Calculations on monoclinic Ge4Se2SnTe3 [Cm, #8] with BLYP (remark: doubtful: it includes the strain energy of another functional's geometry) yield a formation energy per atom of -0.1 eV atom⁻¹.
With DFT (LDA), we obtain for monoclinic I2O2Pb2Sr [C2/m, #12] a harmonic average of the effective mass of holes over crystal directions of 1.922 m0.
Calculations on tetragonal Al2AsIn2P3 [P-4m2, #115] (+3% uniaxial strain along [110]) with PBEsol+D3(BJ) (remark: without LO-TO splitting) yield a top zone-centre optical mode of 419 1/cm.
Calculations on tetragonal Bi2BrLaO4 [P4/mmm, #123] (-1.6% uniaxial strain along [100]) with WC yield a strain energy of 1.716 meV per atom and a uniaxial normal stress (compression negative) of -1.861 GPa.
With RPA@r²SCAN, we obtain for orthorhombic AgRh3 [Cmmm, #65] a formation energy per atom of 0.2 eV atom⁻¹.
With r²SCAN+SOC, we obtain for hexagonal AlRu5 [P-62m, #189] an average volume per atom of 14 A^3/atom.
Calculations on monoclinic BaPd2Sn2 [C2/m, #12] with DFT-r2SCAN yield a formation energy per atom of -0.8 eV atom⁻¹.
Calculations on monoclinic Ga3Sr2Zn [Cm, #8] with HSE03 yield a computed energy band gap of 0.0 eV.
With rVV10, we obtain for Li2HfCl6 [P-31m] (on the lattice of Li2HfBr6) a computed energy band gap of 4.0 eV.
With DFT-r2SCAN, we obtain for orthorhombic Au8HfW [Cmmm, #65] a computed energy band gap of 0.0 eV.
Calculations on orthorhombic Hf2NZr [Immm, #71] with DFT-HSE06 yield a computed energy band gap of 0.0 eV.
With DFT (LDA), we obtain for rhombohedral CGe2Si2 [R3m, #160] (-1.2% biaxial strain in the (0001) plane) a density of states within about 0.2 eV of the Fermi energy of 0.143 states/eV per atom, a strain energy of 3.045 meV per atom and an avg. in-plane stress (+ = tension) of -2.331 GPa.
With optB88-vdW, we obtain for monoclinic ordered Hf0.75Zr1.25S [Cm, #8] (remark: doubtful: it includes the strain energy of another functional's geometry) a formation energy per atom of -1.2 eV atom⁻¹.
With SOGGA, we obtain for tetragonal BTO [P4mm, #99] (-1.6% biaxial strain in the (110) plane) a lowest optical phonon frequency at Γ (imaginary shown as negative) of -106.7 1/cm, an average electronic part of the relative permittivity of 6.605 and a n_avg (long-wavelength limit, mean over directions) of 2.570. As measured, unstrained BaTiO3 (P4mm) has an electronic permittivity of 5.76 (approximate, square of visible refractive index 2.4). As measured, unstrained BaTiO3 (perovskite, P4mm) has a refractive index of 2.4.
With DFT-PBEsol, we obtain for orthorhombic AlInMg [Imma, #74] a computed energy band gap of 0.0 eV.
With PET-OMat-S (machine-learned potential), we obtain for tetragonal NbNi2Si2 [I4/mmm, #139] (remark: without LO-TO splitting) a top zone-centre optical mode of 536 1/cm.
With DD-PBE0, we obtain for θ-Al2O3 [C2/m] (+1.6% uniaxial strain along [100]) a computed minimum direct band gap of 8.217 eV. Experimentally, unstrained Al2O3 (hR10, R-3c) has a band gap of 8.7 eV (ceramic, >99% purity).
With PET-OMat-S (machine-learned potential), we obtain for Fe2Co [P-3m1] (+3% biaxial strain in the (0001) plane, other dimensions held) a strain energy of 27.32 meV per atom and an avg. in-plane stress (+ = tension) of 12.22 GPa.
Calculations on tetragonal In2MgSrZn [I-4m2, #119] with DFT-PBEsol yield a product of resistivity and electron mean free path in the ab plane of 14.64 10⁻¹⁶ Ω m², a ρλ along the c-axis of 12.73 10⁻¹⁶ Ω m², a Poisson's ratio (Hill) of 0.319, a longitudinal sound velocity v_l (polycrystalline) of 3.533 km/s, a transverse sound velocity v_t of the polycrystalline aggregate of 1.821 km/s and a Debye temperature derived from elastic moduli of 206.9 K.
With DFT-r2SCAN, we obtain for orthorhombic Ge2Hf2SiTiZr3 [Amm2, #38] a density of 8.233 g/cm^3, a mean nearest-neighbour (NN) spacing of 2.719 angstrom, a unit-cell parameter a of 3.783 angstrom, a unit cell dimension b of 12.59 angstrom, a length of lattice vector c of 7.216 angstrom and a mean nearest-neighbour (NN) distance of titanium for a coordination number of 12 of 2.974 angstrom.
With DFT-PBEsol, we obtain for tetragonal CdSiSr [I-4m2, #119] (on the lattice of SrAgSi) a density of states within about 0.2 eV of the Fermi energy of 0.511 states/eV per atom, an orientationally averaged unscreened plasma frequency of 3.169 eV, an unscreened plasma energy in the basal plane of 3.472 eV, a c-axis Drude plasma frequency of 2.454 eV, a ρ × λ (directional average) of 22.41 10⁻¹⁶ Ω m² and a product of resistivity and electron mean free path in the ab plane of 18.28 10⁻¹⁶ Ω m².
With DFT-HSE06, we obtain for rhombohedral Al4As8Ga3In [R3m, #160] (on the lattice of InGa3Al4P8) a computed energy band gap of 1.4 eV.
With DFT-r2SCAN, we obtain for rhombohedral Lu2Ni3Ru [R-3m, #166] (-2.4% biaxial strain in the (10-10) plane) a length of lattice vector c of 12.38 angstrom, a density of 11.85 g/cm^3, a mean nearest-neighbour (NN) spacing of 2.599 angstrom, a minimum first-shell distance around Ru of 2.508 angstrom, a largest Ru–ligand distance in the first coordination shell of 2.518 angstrom and a strain perpendicular to the (10-10) plane of 2.575 %.
Calculations on CsAu2RhCl6 [R-3] with DD-RSH-CAM yield a computed energy band gap of 4.0 eV.